[HSE06 on r²SCAN geometries] amorphous In-Ga-Zn oxide (In:Ga:Zn = 1:1:4), Zn atom (bonded to 4 O; 3.38 Å from the defect) at an O vacancy with one H 3.4 Å away (charge -1; as H on metal; the missing O was bonded to 1 Ga and 2 Zn; the metals nearest to the vacant site are Zn at 1.6 Å, Zn at 1.7 Å, Zn at 2.1 Å, Zn at 2.2 Å and Zn at 3.3 Å) (remark: such values missed their lab check; a learned potential made the glass; it may ionize in a larger cell; metals trap two of the electrons, and in HSE06 such forms are almost never as stable as charge +1; includes a lasting rearrangement of the glass): zinc-67 quadrupolar coupling C_Q = 18.6 MHz